compound; symmetry; case; theory; V/N [Å³ per atom]
C5 Hf3 Zr2; C2/m, monoclinic; -1.6% uniaxial strain parallel to [001]; PET-OMat-S (machine-learned potential); 12.6
Al1 Ga1; R-3m, rhombohedral; +1.5% (10-10) biaxial strain; PBE; 17.7